Simulation summary

Pt2Ni3Ge2Si3 (space group P3m1) was studied in PET-OMat-S (machine-learned potential) (remark: without LO-TO splitting), where its highest-frequency Γ mode without LO–TO splitting equals 341 cm^-1.
LiNbO3-type SnMgO₃ was studied in PBEsol (remark: without LO-TO splitting), where its highest-frequency Γ mode without LO–TO splitting equals 667 cm^-1.